DFT results

With DFT-PBEsol, we obtain for In5AlP6 (indium aluminum phosphide) (No. 115) (at p = 3 GPa) (remark: doubtful) an ε_s of 13.0.

Calculations on ScPb2NbO6 (scandium lead niobium oxide) (No. 38) ((001)-plane biaxial strain: -2%) with DFT-PBEsol yield an ε_s of 40.5.

With DFT (LDA), we obtain for BaSrO2 (barium strontium oxide) (No. 166) (under +0.75% shear between [0001] and [11-20]) an ε_s of 30.0.

Experimentally, unstrained AlSb (zincblende, F-43m) has a static permittivity of 11. Calculations on wurtzite AlSb (biaxially strained by -4.5% in the (0001) plane, cell otherwise fixed) with DFT-PBEsol yield an ε_s of 12.4.

In experiments on unstrained ZnTe (cubic, F-43m), the static permittivity is 10.4 (300 K). With DFT-PBEsol, we obtain for ZnTe (zinc telluride) (biaxially strained by +2.25% in the (001) plane, cell otherwise fixed) (remark: doubtful) an ε_s of 12.3.

With DFT-PBEsol, we obtain for GaAlP2 (gallium aluminum phosphide) (No. 156) (at p = 0.5 GPa) an ε_s of 11.5.

Calculations on Mg5Zn2O7 (magnesium zinc oxide) (No. 12) (+4.5% strain applied along the [010] axis) with DFT-PBEsol yield an ε_s of 19.5.

With DFT-PBEsol, we obtain for Mg3 S3 Se1 Zn1 (No. 25) ((001)-plane biaxial strain: -3%) an ε_s of 7.4.

Calculations on Sc2InAlN4 (R-3m) with DFT-PBEsol yield an ε_s of 36.5.

Calculations on CaC2-type BaC2 with DFT-PBEsol yield an ε_s of 11.8.

Calculations on Y2ScInN4 (yttrium scandium indium nitride) (No. 160) ((0001)-plane biaxial strain: -1.5%) with DFT-PBEsol (remark: doubtful) yield an ε_s of 50.5.

Calculations on CaCdZnS3 (P3m1) (+1% biaxial strain in the (0001) plane) with DFT-PBE yield an ε_s of 9.9.

Calculations on K2S3 (potassium sulfide) (No. 36) (biaxially strained by +3% in the (001) plane, cell otherwise fixed) with r²SCAN+D3(BJ)-ATM yield an ε_s of 7.0.

In experiments on unstrained AlN (wurtzite, P63mc), the static permittivity is 8.8. With DFT-PBE, we obtain for AlN (aluminum nitride) (-3% strain applied along the [11-20] axis) an ε_s of 8.6.

Calculations on Hf1 O8 Si2 Sn1 (No. 71) with DFT-PBEsol yield an ε_s of 15.9.

With DFT-PBE, we obtain for BaCd2P2 (barium cadmium phosphide) (No. 164) (remark: doubtful) an ε_s of 23.7.

Experimentally, CaCO3 (calcite, R-3c) at ambient pressure has a static permittivity of 8.3 (298 K). With DFT-PBEsol, we obtain for calcite CaCO3 (No. 167) (at p = 2 GPa) an ε_s of 9.2.

With DFT-PBEsol, we obtain for YInAl2O6 (yttrium indium aluminum oxide) (No. 164) an ε_s of 12.3.

When unstrained Si3N4 (amorphous) is measured, the static permittivity is 7.5. With DFT-PBE, we obtain for willemite-II Si3N4 (under +2.25% shear between [001] and [110]) an ε_s of 9.4.

Experimentally, YAlO3 (Pnma) has a static permittivity of 15.7 (at microwave frequency). Calculations on YAlO3 (R-3c) with DFT-PBEsol yield an ε_s of 56.5.

Measurements on NaNO3 (R-3c) at ambient pressure find a static permittivity of 5.2 (293 K). With DFT-PBE, we obtain for calcite-type NaNO3 (at p = 3 GPa) an ε_s of 5.6.

With DFT-PBEsol, we obtain for In2GaAlO6 (indium gallium aluminum oxide) (No. 187) an ε_s of 11.4.

Calculations on GaAl2N3 (gallium aluminum nitride) (No. 164) with DFT-PBEsol yield an ε_s of 25.3.

With DFT-PBEsol, we obtain for Ge1 O4 Si1 (No. 65) (-0.75% strain applied along the [100] axis) an ε_s of 12.1.